First-principles data

Compound & Space group & Case & Theory & Remark & Result \\
\hline
MgZn$_3$Se$_4$ & P-43m & rhodium-for-zinc substitution (Rh$_\text{Zn}$), ordered phase of the alloy & HSE06 hybrid DFT & - & highest stable charge state 1 e; minimum stable charge state -1 e \\
Ge$_4$SeS$_3$ & P-1 & hafnium-for-germanium substitution (Hf$_\text{Ge}$), atomically ordered alloy, substitution at the 2i Wyckoff site, 3 neighbouring S atoms, average site–S distance 2.44 Å & r2SCAN+rVV10 with HSE06 band edges & a further charge may be stable & highest stable charge state 2 e; minimum stable charge state 0.00 e \\
ScAl7N8 & Cm & interstitial Mn, an ordered alloy & DD-RSH-CAM & a lower state may be missing; this method missed its lab check & highest stable charge state 4 e; minimum stable charge state -1 e \\
boron nitride & F-43m & argon interstitial (Ar$_\text{i}$) & DD-RSH-CAM & the carriers may be the host's own; a lower state may be missing; this method missed its lab check & highest stable charge state 2 e; minimum stable charge state -2 e \\
zinc-blende ZnS & F-43m & arsenic interstitial (As$_\text{i}$) & DD-RSH-CAM & a lower state may be missing; a further charge may be stable; the guest may have taken a host atom's site; this method missed its lab check & highest stable charge state 3 e \\
2H-molybdenum diselenide & P6$_3$/mmc & lithium interstitial (Li$_\text{i}$) & DD-RSH-CAM & a lower state may be missing; this method missed its lab check & highest stable charge state 1 e; minimum stable charge state 0.00 e \\
HZO & Cmmm & rhenium-for-hafnium substitution (Re$_\text{Hf}$) & r2SCAN with HSE06 band edges & - & highest stable charge state 3 e \\
Mg$_3$CdTe$_4$ & P-43m & platinum-for-magnesium substitution (Pt$_\text{Mg}$), ordered phase of the alloy & HSE06 hybrid DFT & - & highest stable charge state 1 e \\
MgZn7Se8 & F-43m & Rh on Mg's site, an ordered alloy & r2SCAN with HSE06 band edges & a charge may not be stable & highest stable charge state 2 e \\
Ge$_4$Se$_3$S & P-1 & iodine-for-selenium substitution (I$_\text{Se}$), atomically ordered alloy, substitution at the 2i Wyckoff site, 3 neighbouring Ge atoms, average site–Ge distance 2.57 Å & HSE06 hybrid DFT & this method missed its lab check & highest stable charge state 1 e; minimum stable charge state -1 e \\
tungsten trioxide & P2$_1$/c & cadmium-for-tungsten substitution (Cd$_\text{W}$) & DD-RSH-CAM & the carriers may be the host's own; a charge may not be stable; a further charge may be stable & highest stable charge state 4 e \\
BiSbTe3 & P2/m & As on Te's site, an ordered alloy, on the 2n site with 1 Sb + 2 Bi neighbours at a mean 3.04 Å & r2SCAN+rVV10 with HSE06 band edges & this method missed its lab check & highest stable charge state 0.00 e; minimum stable charge state -1 e \\
Al$_7$BN$_8$ & Cm & cobalt-for-boron substitution (Co$_\text{B}$), ordered phase of the alloy & DD-RSH-CAM & a charge may not be stable; this method missed its lab check & highest stable charge state 2 e \\
luzonite Ga$_3$AlAs$_4$ & P-43m & barium-for-aluminum substitution (Ba$_\text{Al}$), ordered phase of the alloy & DD-RSH-CAM & this method missed its lab check & highest stable charge state 1 e; minimum stable charge state -1 e \\
orthorhombic antimony selenide & - & magnesium interstitial (Mg$_\text{i}$) & r2SCAN+rVV10 with HSE06 band edges & a further charge may be stable; a lower state may be missing & highest stable charge state 2 e; minimum stable charge state 0.00 e \\
zircon (ZrSiO$_4$) & - & calcium-for-zirconium substitution (Ca$_\text{Zr}$) & r2SCAN with HSE06 band edges & a further charge may be stable & highest stable charge state 0.00 e; minimum stable charge state -2 e \\